cubic O3SrTi (Pm-3m, No. 221), at the lattice parameters of SrZrO3 by PBE => G_VRH 62.70 GPa, Young's modulus (Voigt–Reuss–Hill average) 145.5 GPa, single-crystal elastic constant C11 127.0 GPa, single-crystal elastic constant C12 43.45 GPa, single-crystal elastic constant C44 82.30 GPa [experiment: O3SrTi (perovskite, Pm-3m): shear modulus = 117 GPa (isotropic aggregate value)]
trigonal N3Nb2V (P-3m1, No. 164), at the lattice parameters of TiNb2N3 by PBE => net magnetization 0.1 Bohr magnetons per atom
In2SbBi (P4mm) by r2SCAN+rVV10 => calculated Eg 0.0 eV
hexagonal NbS2Se2W (P-6m2, No. 187) by GFN1-xTB (tight binding) => density of states within about 0.2 eV of the Fermi energy 0.844 states/eV per atom